Computed values

We ran DD-RSH-CAM on Al2MgSi2O8 [No. 64] and found that its calculated excess of the least direct gap over the band gap by DD-RSH-CAM is 0.14 eV.